compound & symmetry & case & experiment & method & remark & result \\
\hline
tetragonal Y$_{4}$SiAs$_{2}$Se & I-4m2 & S$_{\mathrm{As}}$ center (site 2 of 2), 1/8 substitution & - & HSE06 & - & substitution energy -1.20 eV \\
Fe5Pt3 & Cmmm & Pd substituting for Pt (next to 8 Fe and 4 Pt), 1 in 12 & - & r2SCAN & - & density of states within about 0.4 eV of the Fermi level 0.656 states/eV per atom; spin polarisation near the Fermi level -60.11 %; net spin moment of the cell 65.5 μB; largest spin moment on one atom 3.204 μB \\
Al2PbBr6 & R3 & - & - & MACE-MPA-0+D3(BJ) (machine-learned potential) & - & energy of formation -1.16 eV per atom \\
CsGdS2 & P63/mmc & Cl substituting for S, 1 in 16 & - & PBEsol & - & lattice constant a 4.087 Å; lattice constant c 15.81 Å; mean distance from the doped site to its 3 nearest neighbours 2.905 Å; change in volume per atom 0.345 % \\
monoclinic Sb$_{3}$AsSe$_{6}$ & P2$_{1}$/m & isolated sheet, 1-layer slab & - & vdW-DF2 & doubtful: it includes the strain energy of another functional's geometry & energy of formation -0.03 eV per atom \\
VRh6Al & P4/mmm & Ni substituting for Rh (site 2 of 2), 1 in 24 & - & r2SCAN & - & lattice constant a 5.340 Å; lattice constant c 3.770 Å; mean distance from the doped site to its 12 nearest neighbours 2.644 Å; change in volume per atom -0.696 % \\
tetragonal RhSn$_{2}$ & I4/mcm & (1 0 1) face, 6.4-Å-thick slab & bulk RhSn2 (C16, I4/mcm): band gap = 0 eV (a metal, no gap) & HSE06 & - & calculated band gap 0.00 eV \\
Hf$_{5}$TaC$_{6}$ & - & (010)-oriented film, approx. thickness: 15 Å, orientation: {110} (parent cubic basis), substitution: B for outermost C & - & r2SCAN & - & calculated band gap 0.00 eV \\